Crystal, Space group, System, Theory, Remark, Result
hydroxylated (-111) face of monoclinic-phase HfO2 bearing 2.3 terminal and 2.3 bridging OH groups per square nanometer, -, "O atom (in C5O5W; bonded to C, and to Hf of the surface; one of 2 alike) of the adsorbed product of the step W(CO)6 → W(CO)5* + CO, adsorption density 0.76 nm⁻²", r2SCAN+rVV10, the product may have lower forms, interatomic distance between bonded O and C atoms 1.17 Å; O–Hf(surf) bond length 2.57 Å; vertical position with respect to the top non-H surface atom prior to adsorption 0.7 Å
the aqueous cleavage of the Si-C bond of Si(OH)3-CH3 (a cluster model of a low-k organosilicate) by acid hydrolysis with H3O⁺, -, "2 further explicit waters, etchant at 1 mol/L, dissociative path", ωB97M-V/SMD//B3LYP-D4, "this method missed its lab check; probably too high, as the hydronium must stay beside the bond", "ΔGRC relative to isolated reactants (T = 25 °C) 23.5 kJ mol⁻¹; Gibbs energy of the first transition state relative to the separated reactants (Si-C breaks and H transfer, 25 °C) 164.0 kJ/mol; Gibbs energy of the first intermediate relative to the separated reactants (with the bond broken and nothing in its place, 25 °C) 124.8 kJ/mol; G_rel of Int2 (bond cleaved without replacement, T = 25 °C, isolated reactants as zero) 137.3 kJ mol⁻¹; relative Gibbs energy of transition state 3 (Si-O formation and 2 H transfers, separated reactants = 0, 25 °C) 145.6 kJ mol⁻¹; relative free energy of the product complex (PC) at 25 °C, with the sum of the isolated reactants set to zero -54.3 kJ mol⁻¹"
"w-Al0.67Sc0.33N(0001) capacitor (Mo(110) electrodes, shorted, V = 0)", -, "8 cation planes thick, ordered alloy with zigzag chains of the rarer cation, bcc Mo strained to fit the film, abrupt single-domain model, with Al in place of all the outermost cations at its top interface, polarized toward the top interface", HSE06 band edges on the r2SCAN+rVV10 line-up, this method missed its lab check, n-type SBH (polarization away from the interface) 1.27 eV; EC − EF at the interface that the polarisation points towards 1.70 eV; EF − EV at the interface that the polarisation points away from 2.92 eV; hole Schottky barrier height with polarization pointing toward the interface 2.49 eV
Ti3SiC2 (titanium silicon carbide), P63/mmc, "Os diffusion by exchange with a vacancy, substitutional on the Si site, paired with V_Si", r2SCAN meta-GGA, not checked against measurements; the host rearranges differently round the pair and the lone vacancy, "Eb(solute–vacancy), with Eb > 0 for attraction 0.02 eV"
parallel bilayer of H-WTe2 on GaS sliding from AbbA BcB to AbbA CaC stacking, -, "stacking written from the bottom layer up, anion sites capitalized, lattice mismatch fully accommodated by strain", r2SCAN+rVV10, not checked against measurements, sliding barrier relative to AbbA CaC stacking 20.24 meV per unit cell; sliding barrier per area (out of AbbA CaC stacking) 1.845 meV/Å²; sliding barrier (out of AbbA BcB stacking) 8.75 meV per unit cell
a Si dangling bond (backed by three Si) near the interface of HfO2 on Si(001), -, "0.6 Å into the Si from interface 1, the upper (001) face of Si against HfO2, total charge +1, reaction: Si-H → bare Si + H in a nearby bond", r2SCAN meta-GGA, one path at one site in one model; the same calculation in HSE06 missed its lab check, ETS relative to neutral passivated site + hole at Si VBM 2.27 eV; final-state energy relative to the neutral passivated site and a hole at the Si valence-band maximum 1.34 eV
diamond-cubic germanium, Fd-3m, "Cr on a lattice site (Cr_Ge), at the measured lattice, charge -1, spin 3/2, about C3v symmetry, nucleus: Ge with 4 Ge at 2.43 to 2.46 Å, 3.96 Å from the atom with the most spin, mean of 3 alike", DD-PBE0 on HSE06 geometries, "may be spin-contaminated; sensitive to the k-mesh; rough, as it's sensitive to the k-mesh; the isotropic part lacks core polarization", isotropic hyperfine coupling A_iso of the ⁷³Ge nucleus -3.14 MHz; anisotropic ⁷³Ge hyperfine coupling constant b (A∥ = a + 2b) 0.11 MHz
amorphous In-Ga-Zn-O (In:Ga:Zn = 5:1:6), -, "Zn atom (neighbours O at 1.92, 1.94 and 1.97 Å; H at 1.86 Å; nearest metal Zn at 2.95 Å; 1.86 Å from the defect) at an O vacancy holding one H (charge 0; as H on metal; the missing O was bonded to 2 In and 2 Zn; nearest metals In at 1.6 Å, In at 2.1 Å, Zn at 2.3 Å, Zn at 3.1 Å and Zn at 3.5 Å)", LAK on r2SCAN geometries, not checked against measurements; a learned potential made the glass; it may ionize in a larger cell; the isotropic part lacks core polarization; this form is never the stable one in HSE06, ⁶⁷Zn Fermi contact coupling constant 22.4 MHz; principal ⁶⁷Zn HFCC (smallest in magnitude) 19.7 MHz; principal value of A(⁶⁷Zn) with the second-largest magnitude 20.1 MHz; ⁶⁷Zn hyperfine principal value (largest in magnitude) 27.4 MHz
polar orthorhombic (Pca21) HfO2 with Tb on 6.25% of the cation sites and compensating vacancies on 1.56% of the O sites, -, "stress-free, one quasi-random Hf30Tb2O63 cell", r2SCAN meta-GGA, -, "⟨ε^S⟩, static relative permittivity 21.9; clamped static relative permittivity along a (long axis) 19.3; static dielectric tensor component ε22 at constant strain 23.3; clamped static relative permittivity along the polar axis c 23.0"
cyclo[C(CH3)(SiI2)CHCHCHCH]* → (MeCp)* + SiI2* on the Si-terminated ZrSi2(021) surface (axes c < a < b), -, -, r2SCAN+rVV10//rev-vdW-DF2, the same calculation in rev-vdW-DF2 missed its lab check, activation barrier relative to the adsorbed reactant 0.42 eV
an O vacancy in amorphous In-Al oxide (In:Al = 2:1), -, -, HISS, "a learned potential made the glass; leaves out levels buried in the valence band; some of its traps are shallow in r2SCAN, and may ionise in a larger cell", "σ of the occupied KS defect level over sites, charge 0 0.45 eV"
amorphous indium-zinc oxide (2:1 In:Zn), -, "O atom (bonded to 3 In and 1 Zn; 2.84 Å from the defect) at an O vacancy holding one H (charge +1; as H on metal; the missing O was bonded to 2 In and 1 Zn; nearest metals Zn at 1.8 Å, In at 2.1 Å, In at 2.6 Å, In at 3.7 Å and Zn at 3.8 Å)", r2SCAN meta-GGA, "not checked against measurements; a learned potential made the glass; includes a lasting rearrangement of the glass; without the cell's charged background, about 0.2 eV higher per unit of positive charge; with the core hole its sign may differ", "O 1s BE shift (initial state only) vs. mean O BE of the defect-free film 0.08 eV; initial-state contribution to the O 1s binding energy shift, referenced to the same atom with no defect present -0.07 eV"